First-principles data

polar orthorhombic (Pca21) HfO2 with Mg on 6.25% of the cation sites and compensating vacancies on 3.12% of the O sites ((111) film at 0% biaxial strain, one quasi-random Hf30Mg2O62 cell, lowest unconstrained path found for polarization reversal in 32 formula units) was studied in r2SCAN+rVV10, where its transition-state cell volume normalised by the number of cation sites equals 33.01 Å^3 and its calculated band gap (at the transition state) equals 4.81 eV.

zinc blende GaN with Nd on 25% of the cation sites (stress-free, one quasi-random Ga36Nd12N48 cell) was studied in r2SCAN+rVV10, where its V/N<sub>cation</sub> equals 26.29 Å^3.

Hf<sub>0.25</sub>Zr<sub>0.75</sub>O<sub>2</sub> in the orthorhombic Pbcn structure with 3.12% Ti substitution on the cation sublattice (cell and ions relaxed to zero stress, single Zr<sub>24</sub>Hf<sub>7</sub>TiO<sub>64</sub> SQS cell) was studied in r2SCAN+rVV10, where its V/N<sub>cation</sub> equals 36.47 Å^3.

Within r2SCAN+rVV10, Sc-substituted polar orthorhombic HfO<sub>2</sub> with Sc on 6.25% of cation sites and 1.56% of the O sites vacant to compensate it ((001) film, +2% biaxial strain, Hf<sub>30</sub>Sc<sub>2</sub>O<sub>63</sub> SQS cell, homogeneous polarization switching via Pbcm with O crossing the cation planes) is found to have a transition-state cell volume normalised by the number of cation sites of 33.04 Å^3 and a calculated band gap (at the transition state) of 3.61 eV.

tetragonal (P42/nmc) HfO<sub>2</sub> doped with Ca on 3.12% of the cation sites, with compensating vacancies on 1.56% and uncompensated vacancies on 3.12% of the O sites (cell and ions relaxed to zero stress, single Hf<sub>31</sub>CaO<sub>61</sub> SQS cell) was studied in r2SCAN+rVV10 (remark: the tetragonal cell is distorted, and is tetragonal only on average), where its V/N<sub>cation</sub> equals 33.03 Å^3.

vacancy-compensated, anion-doped Pca2₁ ZrO<sub>2</sub> with C on 3.12% of anion sites and 3.12% of O sites empty (free of stress, Zr<sub>32</sub>C<sub>2</sub>O<sub>60</sub> per cell, easiest unconstrained route found for 180° polarization switching in 32 formula units) was studied in r2SCAN+rVV10, where its transition-state cell volume normalised by the number of cation sites equals 34.24 Å^3 and its calculated band gap (at the transition state) equals 2.28 eV.

wurtzite AlN with Zn on 8.33% of the cation sites and Hf on 8.33% of the cation sites ((0001) film at -3% biaxial strain, one quasi-random Al40Zn4Hf4N48 cell, lowest unconstrained path found for polarization reversal in 48 formula units) was studied in r2SCAN+rVV10, where its transition-state cell volume normalised by the number of cation sites equals 21.31 Å^3, its lattice parameter ratio c/a of the transition-state structure equals 1.707 and its calculated band gap (at the transition state) equals 2.75 eV.

t-phase ZrO<sub>2</sub> (P42/nmc) with 12.5% Sc (cation-site basis) and 3.12% compensating O vacancies (O-site basis) (epitaxial constraint: polar phase (111), biaxial strain 0%, orientation of lowest energy for this phase, 1 SQS, Zr<sub>28</sub>Sc<sub>4</sub>O<sub>62</sub>) was studied in r2SCAN+rVV10, where its V/N<sub>cation</sub> equals 33.30 Å^3 and its mean biaxial stress (tension positive) equals 1.0 GPa.

orthorhombic antipolar HfO<sub>2</sub> (space group No. 61, Pbca) containing barium on 6.25% of its cation sites and charge-balancing oxygen vacancies on 3.12% of its O sites (epitaxial constraint: polar phase (111), biaxial strain -2%, orientation of lowest energy for this phase, 1 SQS, Hf<sub>30</sub>Ba<sub>2</sub>O<sub>62</sub>) was studied in r2SCAN+rVV10, where its V/N<sub>cation</sub> equals 32.99 Å^3 and its mean biaxial stress (tension positive) equals -6.1 GPa.

wurtzite ZnO with Ge on 2.08% of the cation sites and compensating vacancies on 2.08% of the cation sites (stress-free, one quasi-random Zn46GeO48 cell, uniform polarization reversal through the layered hexagonal structure) was studied in r2SCAN+rVV10, where its transition-state cell volume normalised by the number of cation sites equals 22.38 Å^3, its lattice parameter ratio c/a of the transition-state structure equals 1.301 and its calculated band gap (at the transition state) equals 1.12 eV.

cation-deficient wurtzite Al<sub>0.75</sub>Sc<sub>0.25</sub>N with 2.08% of cation sites vacant to compensate O on 6.25% of anion sites ((0001) layer under equibiaxial strain of -2%, one Al<sub>35</sub>Sc<sub>12</sub>N<sub>45</sub>O<sub>3</sub> special quasi-random cell, domain-wall-free polarity inversion through the h-BN-like layered structure) was studied in r2SCAN+rVV10, where its transition-state cell volume normalised by the number of cation sites equals 19.76 Å^3, its lattice parameter ratio c/a of the transition-state structure equals 1.451 and its calculated band gap (at the transition state) equals 2.31 eV.

Within r2SCAN+rVV10, La,Nb-codoped polar orthorhombic ZrO<sub>2</sub> (Pca2₁) with 6.25% La and 6.25% Nb on the cation sites (epitaxial constraint: polar phase (001), biaxial strain 0%, orientation of lowest energy for this phase, 1 SQS, Zr<sub>28</sub>La<sub>2</sub>Nb<sub>2</sub>O<sub>64</sub>) is found to have a V/N<sub>cation</sub> of 34.52 Å^3 and a mean biaxial stress (tension positive) of 0.0 GPa.

Within r2SCAN+rVV10, polar orthorhombic (Pca21) HfO2 with Ce on 12.5% of the cation sites ((001) film at 0% biaxial strain, one quasi-random Hf28Ce4O64 cell, uniform polarization reversal with oxygen crossing the cation planes, through Pbcm) is found to have a transition-state cell volume normalised by the number of cation sites of 33.37 Å^3 and a calculated band gap (at the transition state) of 2.22 eV.

Be-substituted polar orthorhombic HfO<sub>2</sub> with Be on 3.12% of cation sites and 1.56% of the O sites vacant to compensate it ((001) epitaxial film, biaxial strain of +2%, alloy modelled by one Hf<sub>31</sub>BeO<sub>63</sub> SQS, spatially uniform switching where the spacer layers turn polar and the polar layers turn into spacers) was studied in r2SCAN+rVV10, where its transition-state cell volume normalised by the number of cation sites equals 34.32 Å^3 and its calculated band gap (at the transition state) equals 4.37 eV.

polar orthorhombic (Pca21) Hf0.75Zr0.25O2 with Sr on 6.25% of the cation sites and compensating vacancies on 3.12% of the O sites (stress-free, one quasi-random Hf23Zr7Sr2O62 cell, uniform polarization reversal through the tetragonal structure) was studied in r2SCAN+rVV10 (remark: the tetragonal structure is distorted), where its transition-state cell volume normalised by the number of cation sites equals 33.97 Å^3 and its calculated band gap (at the transition state) equals 4.07 eV.

Within r2SCAN+rVV10, La–Ce co-doped polar o-phase Hf<sub>0.5</sub>Zr<sub>0.5</sub>O<sub>2</sub> (Pca2_1) with La on 6.25% and Ce on 3.12% of cation sites, compensated by vacancies on 1.56% of O sites (stress-free, single Zr<sub>15</sub>Hf<sub>14</sub>La<sub>2</sub>CeO<sub>63</sub> special quasirandom structure, collective polarization reversal through the nonpolar tetragonal intermediate) (remark: the tetragonal structure is distorted) is found to have a transition-state cell volume normalised by the number of cation sites of 34.51 Å^3 and a calculated band gap (at the transition state) of 2.47 eV.

Within r2SCAN+rVV10, Nd-substituted polar orthorhombic HfO<sub>2</sub> with Nd on 6.25% of cation sites and 1.56% of the O sites vacant to compensate it (ε = 0% (biaxial), (001) film, Hf<sub>30</sub>Nd<sub>2</sub>O<sub>63</sub> SQS supercell, uniform P reversal along the tetragonal-mediated path) (remark: the tetragonal structure is distorted; 4f levels left out) is found to have a transition-state cell volume normalised by the number of cation sites of 33.81 Å^3 and a calculated band gap (at the transition state) of 4.13 eV.

layered hexagonal GaN co-doped with 12.5 cat% Ca and 12.5 cat% Ge, held flat (cell and ions relaxed to zero stress, single Ga<sub>36</sub>Ca<sub>6</sub>Ge<sub>6</sub>N<sub>48</sub> SQS cell) was studied in r2SCAN+rVV10, where its V/N<sub>cation</sub> equals 23.15 Å^3 and its axial ratio equals 1.362.

polar orthorhombic (Pca21) ZrO2 with Mg on 3.12% of the cation sites and W on 3.12% of the cation sites (stress-free, one quasi-random Zr30MgWO64 cell, uniform polarization reversal through the tetragonal structure) was studied in r2SCAN+rVV10, where its transition-state cell volume normalised by the number of cation sites equals 33.90 Å^3 and its calculated band gap (at the transition state) equals 3.14 eV.

cubic rocksalt (B1) AlN with strontium and titanium substituting 8.33% and 8.33% of the cations, respectively (cell and ions relaxed to zero stress, single Al<sub>40</sub>Sr<sub>4</sub>Ti<sub>4</sub>N<sub>48</sub> SQS cell) was studied in r2SCAN+rVV10, where its V/N<sub>cation</sub> equals 18.39 Å^3.

Within r2SCAN+rVV10, Y-substituted polar orthorhombic Hf<sub>0.5</sub>Zr<sub>0.5</sub>O<sub>2</sub> with Y on 12.5% of cation sites and 3.12% of the O sites vacant to compensate it ((111) film, 0% biaxial strain, one Hf<sub>14</sub>Zr<sub>14</sub>Y<sub>4</sub>O<sub>62</sub> SQS, lowest-barrier unconstrained switching path found, 32 f.u.) is found to have a transition-state cell volume normalised by the number of cation sites of 33.83 Å^3 and a calculated band gap (at the transition state) of 3.88 eV.

cubic rocksalt (B1) GaN with zinc and germanium substituting 25% and 25% of the cations, respectively (cell and ions relaxed to zero stress, single Ga<sub>24</sub>Zn<sub>12</sub>Ge<sub>12</sub>N<sub>48</sub> SQS cell) was studied in r2SCAN+rVV10, where its V/N<sub>cation</sub> equals 18.89 Å^3.

Within r2SCAN+rVV10, antipolar o-ZrO<sub>2</sub> (Pbca) with 6.25% of cation sites occupied by Ba and 6.25% by W (cell and ions relaxed to zero stress, single Zr<sub>28</sub>Ba<sub>2</sub>W<sub>2</sub>O<sub>64</sub> SQS cell) is found to have a V/N<sub>cation</sub> of 34.45 Å^3.

Within r2SCAN+rVV10, wurtzite AlN with Ca on 16.7% of the cation sites and Zr on 16.7% of the cation sites ((0001) film at +1% biaxial strain, one quasi-random Al32Ca8Zr8N48 cell, lowest unconstrained path found for polarization reversal in 48 formula units) is found to have a transition-state cell volume normalised by the number of cation sites of 24.63 Å^3, a lattice parameter ratio c/a of the transition-state structure of 1.529 and a calculated band gap (at the transition state) of 2.35 eV.

antipolar o-ZrO<sub>2</sub> (Pbca) with 6.25% of cation sites occupied by Ge and 6.25% by Ti (cell and ions relaxed to zero stress, single Zr<sub>28</sub>Ge<sub>2</sub>Ti<sub>2</sub>O<sub>64</sub> SQS cell) was studied in r2SCAN+rVV10, where its V/N<sub>cation</sub> equals 32.97 Å^3.

Sr-Si co-doped wurtzite GaN with 8.33% Sr and 8.33% Si on the cation sites (zero stress, one Ga<sub>40</sub>Sr<sub>4</sub>Si<sub>4</sub>N<sub>48</sub> SQS supercell, coherent switching path through the planar layered-hexagonal structure) was studied in r2SCAN+rVV10, where its transition-state cell volume normalised by the number of cation sites equals 23.02 Å^3, its lattice parameter ratio c/a of the transition-state structure equals 1.371 and its calculated band gap (at the transition state) equals 1.57 eV.

cubic rocksalt (B1) ZnO with lithium and yttrium substituting 8.33% and 8.33% of the cations, respectively (cell and ions relaxed to zero stress, single Zn<sub>40</sub>Li<sub>4</sub>Y<sub>4</sub>O<sub>48</sub> SQS cell) was studied in r2SCAN+rVV10, where its V/N<sub>cation</sub> equals 19.94 Å^3.

layered hexagonal GaN co-doped with 16.7 cat% Li and 16.7 cat% Nb, held flat (cell and ions relaxed to zero stress, single Ga<sub>32</sub>Li<sub>8</sub>Nb<sub>8</sub>N<sub>48</sub> SQS cell) was studied in r2SCAN+rVV10, where its V/N<sub>cation</sub> equals 22.66 Å^3 and its axial ratio equals 1.362.

strontium and niobium co-doped tetragonal-phase HfO<sub>2</sub> (P42/nmc), at 3.12% and 6.25% of cation sites, respectively (cell and ions relaxed to zero stress, single Hf<sub>29</sub>Nb<sub>2</sub>SrO<sub>64</sub> SQS cell) was studied in r2SCAN+rVV10 (remark: the tetragonal cell is distorted, and is tetragonal only on average), where its V/N<sub>cation</sub> equals 33.28 Å^3.

Within r2SCAN+rVV10, cubic rocksalt (B1) GaN with lithium and titanium substituting 2.08% and 4.17% of the cations, respectively (cell and ions relaxed to zero stress, single Ga<sub>45</sub>Ti<sub>2</sub>LiN<sub>48</sub> SQS cell) is found to have a V/N<sub>cation</sub> of 18.70 Å^3.

Within r2SCAN+rVV10, Sr-substituted polar orthorhombic Hf<sub>0.5</sub>Zr<sub>0.5</sub>O<sub>2</sub> with Sr on 3.12% of cation sites and 1.56% of the O sites vacant to compensate it ((001) film, +3% biaxial strain, one Zr<sub>16</sub>Hf<sub>15</sub>SrO<sub>63</sub> SQS, lowest-barrier unconstrained switching path found, 32 f.u.) is found to have a transition-state cell volume normalised by the number of cation sites of 35.37 Å^3 and a calculated band gap (at the transition state) of 3.93 eV.

centrosymmetric orthorhombic (Pbcn) Hf<sub>0.5</sub>Zr<sub>0.5</sub>O<sub>2</sub> with Mg dopants on 6.25% and Ta dopants on 12.5% of the metal sites (cell and ions relaxed to zero stress, single Hf<sub>13</sub>Zr<sub>13</sub>Ta<sub>4</sub>Mg<sub>2</sub>O<sub>64</sub> SQS cell) was studied in r2SCAN+rVV10, where its V/N<sub>cation</sub> equals 36.09 Å^3.